Simulation summary

rev-vdW-DF2 gives AlH(CH3)2 on Al/Sc-terminated Al3Sc(111) with 8.6 preadsorbed CH3 per nm² (periodic surface cell of 1.16 square nanometres) a total net Bader charge summed over the adsorbate atoms of -0.01 e, a change in work function due to adsorption of 0.35 eV and a highest adsorbate normal-mode frequency (harmonic approximation) of 2994 cm-1.

PBEsol on HSE06 geometries gives the S_{O}-N_{O} associate in OZn (charge 0, spin 1/2, about Cs symmetry, nucleus: Zn with 2 O at 1.95 Å, 1 N at 1.98 Å and 1 S at 2.26 Å, 1.98 Å from the atom with the most spin) (remark: the isotropic part lacks core polarization) an isotropic hyperfine coupling constant of ⁶⁷Zn of -13.5 MHz and a Zn-67 anisotropic HFCC A_dip (A∥ = A_iso + 2A_dip) of 5.31 MHz.

r²SCAN on r²SCAN+rVV10 geometries gives a Sn atom (in C6H18N3Sn; bonded to 3 N, and to O of the surface) of the adsorbed product of the step O-H* + Sn(NMe2)4 → O-Sn(NMe2)3* + HNMe2 on (2×1)-reconstructed Si(100) surface with one Si–OH and one Si–H per dimer, all Si–OH on the same side of the row (θ = 0.85 nm⁻²) (remark: the surface is metastable, as it has a lower form; the product may have lower forms) a ground-state QTAIM charge of Sn of 2.18 e.

PBEsol ΔSCF on r²SCAN+rVV10 geometries predicts that a W atom (in ClOW; bonded to O and Cl, and to 3 W of the surface) of reacted WOCl4 (split into ClOW (on W) and 3 × Cl (on W)) on bare W(110) slab (θ = 0.88 nm⁻²) (remark: its lab check passed, but had no case like this; other products may be lower; less sure for a transition metal in a compound) has a W 4f7/2 core-level binding energy relative to EF (calibrated against one experimental peak) of 31.50 eV and a ΔEB(W 4f7/2) relative to the substrate line of 0.11 eV.

r²SCAN+rVV10 gives a Pb_{Bi} center in BiSbTe3 (No. 10) (ordered alloy) a QTAIM charge of the Pb atom with the defect in the -1 charge state of 0.68 e.

transition-state theory on rev-vdW-DF2//r²SCAN+rVV10 gives the reaction C-H* + ZnEt2 → C-ZnEt* + C2H6 (ligand exchange on a hydrogen-ended surface) on diamond(111), with one H on each top C atom (0.88 nm² cell) (remark: not checked against measurements) a log₁₀ of the rate of crossing the barrier from the gas, per free site, in s⁻¹, at p = 1 Torr and T = 100 °C of -29.4, a log₁₀ of the rate of crossing the barrier from the gas, per free site, in s⁻¹, at p = 1 Torr and T = 200 °C of -23.1, a log₁₀ of the rate of crossing the barrier from the gas, per free site, in s⁻¹, at p = 1 Torr and T = 300 °C of -18.9, a log₁₀ of the rate of crossing the barrier from the gas, per free site, in s⁻¹, at p = 1 Torr and T = 400 °C of -15.9, a base-10 logarithm of the rate constant (s⁻¹) at 100 °C, with the adsorbed state as the initial state of -22.5 and a base-10 logarithm of the rate constant (s⁻¹) at 200 °C, with the adsorbed state as the initial state of -15.1.

HSE predicts that interstitial H near the interface of pseudomorphic Ge on Si(001) (d = 5.8 Å into Ge from interface 1, 2-fold Ge coordination for q = +1, 1-fold for q = -1) (remark: one site in one model) has a total spin magnetisation in charge state +1 of 0.00 μB, a distance from the H atom to its nearest bonded neighbor, Ge, in the +1 charge state of 1.635 Å and an IAO charge of the H atom, charge state +1 of -0.10 e.

r²SCAN predicts that a Ga atom (with a share of the trapped electrons; neighbours O at 1.84, 1.89 and 1.91 Å; nearest metal In at 2.70 Å; 1.37 Å from the defect) at an O vacancy with one H 3.8 Å away (charge -1; as H on metal; the missing O was bonded to 3 Ga; the metals nearest to the vacant site are Ga at 1.4 Å, In at 2.1 Å, Zn at 2.4 Å, Ga at 3.3 Å and Ga at 3.4 Å) in a-InGaZnO (In:Ga:Zn = 1:3:2) (remark: not checked against measurements; a learned potential made the glass; metals trap two of the electrons, and in HSE06 such forms are almost never as stable as charge +1; without the cell's charged background, about 0.2 eV higher per unit of positive charge; with the core hole its sign may differ) has an initial-state contribution to the Ga 1s binding energy shift from the average over Ga atoms in the defect-free film of -0.10 eV and an initial-state Ga 1s core-level binding energy shift relative to the same atom in the defect-free structure of -0.04 eV.

r²SCAN predicts that a Zn atom (bonded to 4 O; 3.81 Å from the defect) at interstitial H (charge -1; as a hydroxyl; nearest metals Zn at 2.4 Å, Ga at 2.4 Å, Ga at 2.6 Å, Ga at 2.8 Å and Zn at 3.1 Å) in a-InGaZnO (In:Ga:Zn = 1:3:6) (remark: such values missed their lab check; a learned potential made the glass; metals trap two of the electrons, and in HSE06 such forms are almost never as stable as charge +1) has a nuclear quadrupole coupling constant C_Q of ⁶⁷Zn of 20.6 MHz and an asymmetry parameter η of the electric field gradient tensor of 0.89.

HISS predicts that a near-interface Ge dangling bond (three O neighbours) with an extra F, GeO2 on Ge(001) (within non-crystalline GeO2, 3.6 Å from interface no. 2) (remark: one site in one model; a nearby site is lower; a lower state of another sort isn't counted; the site was built around H, so may be tight; a lower structure may be missing; not checked against measurements) has a ΔE_rxn for passivation (ref. molecular F2, EF at Ge midgap, neg. = exothermic) of -4.70 eV and an energy of passivation by HF with elimination of 1/2 H2 (EF midway between the Ge VBM and CBM, negative if exothermic) of -1.66 eV.

GGA-PBEsol gives atomic iodine adsorbed on the (111) surface of Cu (No. 225) (surface: vicinal (332) (unreconstructed), step: B (close-packed, triangular microfacet), terrace width: 11.7 Å, coverage: 1 I/7.6 Å of step, site: mid-terrace hcp hollow, coordination: 3 Cu_terrace) (remark: converged only to about 0.04 eV) a work function minus that of the bare surface of -0.15 eV.

RPBE on r²SCAN geometries predicts that interstitial indium (In_{i}) diffusion in N3Ta4 (No. 139) (ordered-vacancy NaCl-type structure) (remark: not checked against measurements) has a migration barrier within the (001) plane of 3.08 eV, an upper bound on the 3D migration barrier of 3.38 eV and a highest saddle-point energy along the In diffusion path relative to bulk In of 11.74 eV.

PBEsol on rescaled r²SCAN geometries predicts that interstitial C in ZrB2 (P6/mmm) (under 1 bar each of CH4 and H2, if no compound forms) (remark: not checked against measurements) has a log₁₀ solubility of C (C/host atomic ratio) at 100 °C of -69.3, a log₁₀ solubility of C (C/host atomic ratio) at 400 °C of -36.2 and a log₁₀ solubility of C (C/host atomic ratio) at 800 °C of -20.6.

rev-vdW-DF2 predicts that the band of the bend of OH bonded to Ga and Mo (mixed with the Mo-Cl stretch of Cl bonded to Mo; the lower in wavenumber of 2 such; one mode per cell) at the reacting site after the step O-H* + MoO2Cl2 → O-MoO2Cl* + HCl on amorphous InGaZnO4 with 6.9 OH/nm² (slab model with a cell area of 1.2 nm²) (remark: not checked against measurements; one small patch, and a learned potential made the glass; the product may have lower forms; less sure, as it couples to atoms that were held) has an infrared intensity per cell for polarization perpendicular to the surface of 0.7 km/mol.

ωB97M-V//ωB97X-D3(BJ) predicts that the gas-phase dissociative ionization e⁻ + BMe3(thf) → BMe2(thf) + CH3⁺ + 2 e⁻ (thf: tetrahydrofuran) (remark: not checked against measurements) has a thermodynamic energy threshold E_thr at 0 K of 14.06 eV.

r²SCAN+rVV10 gives the band of the umbrella of CH3 bonded to Al (one mode per cell) at the reacting site after the step AlHMe2 → AlMe2* + H* on bare molybdenum (110) substrate (slab model with a cell area of 1.1 nm²) (remark: not checked against measurements; the product may have lower forms) an infrared intensity per cell for polarization perpendicular to the surface of 3.9 km/mol.

HSE06 ΔSCF on r²SCAN geometries predicts that a Zn atom (neighbours O at 1.96, 2.03, 2.12 and 2.34 Å; H at 1.72 Å; nearest metal Zn at 2.85 Å; 1.72 Å from the defect) at an O vacancy holding two H (charge 0; as two H on metals; the missing O was bonded to 2 In and 1 Zn; nearest metals Zn at 1.9 Å, In at 2.2 Å, In at 2.4 Å, Zn at 3.2 Å and In at 3.4 Å) in amorphous In-Zn oxide (In:Zn = 5:1) (remark: not checked against measurements; a learned potential made the glass; the structure isn't a minimum in HSE06) has a Zn 2p BE shift vs. mean Zn BE of the defect-free film of 0.54 eV.

r²SCAN on HSE06 geometries predicts that a Zn_{Al} center in AlN (charge +1, spin 1, about Cs symmetry, nucleus: N with 3 Al at 1.91 Å and 1 Zn at 2.15 Å, with the most spin, mean of 2 alike) has an e²Qq/h (¹⁴N) of 4.33 MHz and a net spin within the atom's Voronoi cell of 0.483 electrons.

HSE06 ΔSCF on r²SCAN+rVV10 geometries gives a C atom (bonded to 3 H and Al; one of 2 alike) of intact adsorbed AlMe2Cl on hydroxylated anatase TiO2(001) surface (4.7 terminal OH/nm²) (θ = 0.78 nm⁻²) (remark: its lab check passed, but had no case like this; the real surface's full reconstruction is left out; at best metastable, as a reacted form is lower) a binding energy Eb of the carbon 1s level with respect to the vacuum level of the surface without adsorbates (calibrated to one measured line) of 288.39 eV.

r²SCAN+rVV10 gives B3-type GaN with cation-site occupancies of 4.17% Li and 4.17% P (no applied stress, one SQS realization with cell contents Ga44Li2P2N48) (remark: not checked against measurements) an a lattice parameter of 4.473 Å.

TASK on r²SCAN geometries predicts that silicon-doped cubic BN (space group F-43m), 6.25% B-site substitution, 5.3×10²¹ cm⁻³ (neutral dopants arranged periodically, fixed undoped r2SCAN cell, without spin-orbit interaction) (remark: not checked against measurements; the Fermi level is uncertain) has an EF − E_CBM of 1.254 eV.

transition-state theory with Eckart tunneling on ωB97M-V//ωB97X-D3(BJ) gives the gas-phase ligand exchange TaCp(CO)4 + AlH3 → TaH(CO)4 + AlH2Cp (remark: not checked against measurements; in ωB97M-V at 300 °C it's limited by the products' separation, so only an upper bound) a log10 of the per-collision reaction probability at 100 °C in the high-pressure limit of -30.8, a log10 of the per-collision reaction probability at 200 °C in the high-pressure limit of -23.8, a log10 of the per-collision reaction probability at 300 °C in the high-pressure limit of -19.2 and a log10 of the per-collision reaction probability at 400 °C in the high-pressure limit of -16.0.

r²SCAN predicts that tungsten on the gallium site with added fluorine near the interface of a-Al2O3 on a-InGaZnO4 (within non-crystalline InGaZnO4, 0.5 Å from interface no. 1) (remark: one site in one model; includes a wider rearrangement of the stack; not checked against measurements) has a F dissociation energy to interstitial F 6.3 Å into a-InGaZnO4, EF at the VBM of a-InGaZnO4 of 0.46 eV.

optB88-vdW//rev-vdW-DF2 predicts that SiFI3* → SiFI2* + I* on the Mo/Si-terminated (110) surface of tetragonal MoSi2 (remark: the same calculation in rev-vdW-DF2 missed its lab check; it probably has a faster way to split) has an Ea from the adsorbed reactant of 0.32 eV and a transition-state energy relative to the gas-phase reactant of -2.82 eV.

r²SCAN predicts that an O atom (bonded to 2 Ga and 2 Zn; 2.54 Å from the defect) at an O vacancy (charge 0; the missing O was bonded to 2 Ga and 1 Zn; nearest metals Ga at 1.7 Å, Zn at 1.7 Å, Ga at 2.4 Å, Ga at 3.2 Å and Ga at 3.5 Å) in a-Ga-Zn-O (cation ratio Ga:Zn = 2:1) (remark: not checked against measurements; a learned potential made the glass; with the core hole its sign may differ) has an initial-state contribution to the O 1s binding energy shift from the average over O atoms in the defect-free film of 0.80 eV and an initial-state O 1s core-level binding energy shift relative to the same atom in the defect-free structure of 0.29 eV.

rev-vdW-DF2 predicts that the reaction Rh(EtCp)(cod)* → Rh(EtCp)* + cod* on Rh(211) precovered with 1.1 (EtCp) per nm² (1.78 nm² cell, cod: 1,5-cyclooctadiene) (remark: DFT didn't follow the whole path) has a length of the breaking Rh-C bond in the transition state of 2.21 Å, an imaginary frequency of the transition state (magnitude, rigid slab) of 47 cm-1, a Q_ads^TS (Bader, net) of -0.35 e and a zero-point vibrational energy correction to the forward reaction barrier of -0.10 eV.

r²SCAN ΔSCF on r²SCAN+rVV10 geometries predicts that an N atom (in C6H18N3Ti; bonded to 2 C and Ti) of the adsorbed product of the step Ti(NMe2)4 → Ti(NMe2)3* + NMe2* on bare Pt(111) (coverage 0.94 per nm²) (remark: not checked against measurements; the program warned about the relaxation's electronic state; the product may have lower forms) has a N 1s BE shift vs. N bonded to 2 C and Ti in Ti(NMe2)4(g) (adsorbate-free surface WF added) of 0.72 eV, an initial-state part of the N 1s shift (relative to N bonded to 2 C and Ti in gaseous Ti(NMe2)4, after adding the adsorbate-free surface's work function) of 2.53 eV and a final-state (screening) part of the N 1s shift (relative to N bonded to 2 C and Ti in gaseous Ti(NMe2)4, after adding the adsorbate-free surface's work function) of -1.81 eV.

PW6B95-D3(BJ)//ωB97X-D3(BJ) gives the oxidative addition reaction Mo(CH2CHCHCH2)2 + NH3 → MoH(CH2CHCHCH2)2(NH2) in the gas phase (remark: the same calculation in ωB97M-V missed its lab check on activation energies) a H(TS) − H(separated reactants) at 298 K on the singlet (S = 0) surface of 8.7 kJ mol⁻¹.

r²SCAN on HSE06 geometries predicts that the Hf_{Si}-C_{Si} associate in alpha-quartz O2Si (charge +1, spin 1/2, about C1 symmetry, nucleus: Si with 4 O at 1.59 to 1.68 Å, 1.68 Å from the atom with the most spin) has a net spin within the atom's Voronoi cell of -0.011 electrons.

rev-vdW-DF2 predicts that the loss of one H atom from adsorbed CH3CH2OH to the Ru(0001) surface, leaving CH3CHOH* and H*, at a CH3 precoverage of 5.9 per nm² (periodic surface cell of 1.02 square nanometres) (remark: this method missed its lab check on clean surfaces' barriers) has an Ea from the adsorbed reactant of 0.82 eV, a reverse Ea relative to isolated adsorbed products of 0.85 eV and a transition-state energy relative to the gas-phase reactant of 0.34 eV.

r²SCAN gives Be_Ga at the (111) CTB in GaSb (No. 216) (rotational twin, defect charge q = -1) a net atomic charge of Be from Bader analysis, site nearest the fault plane of 1.47 e, a d_min(Be–X) at the site nearest the fault plane, X = any neighboring atom of 2.483 Å, a Bader charge on Be in the bulk-like region far from the fault of 1.47 e and a shortest bond length of Be in the bulk-like region away from the fault of 2.483 Å.

LAK on r²SCAN geometries gives an O atom (bonded to 1 In and 3 Ga at 1.87 to 2.19 Å) in a-In-Ga-O (cation ratio In:Ga = 1:5) (defect-free, melt-quenched sample 8) (remark: such values missed their lab check; a learned potential made the glass) a ¹⁷O quadrupolar coupling constant C_Q of -1.48 MHz.